Computed values

Q: What does r²SCAN + Boltzmann transport with a constant mean free path give for CsCl-type IrGa [Pm-3m] (r2SCAN structure) (remark: not checked against measurements)?
A: The transverse orbital magnetoresistance ratio averaged over three axes for field times mean free path of 100 T nm is 1.7 %, the transverse orbital magnetoresistance ratio averaged over three axes for field times mean free path of 1000 T nm is 47 %, the orbital Δρ_∥/ρ_0 averaged over three axes at Bℓ = 100 T·nm is 0.87 % and the orbital Δρ_∥/ρ_0 averaged over three axes at Bℓ = 1000 T·nm is 9.6 %.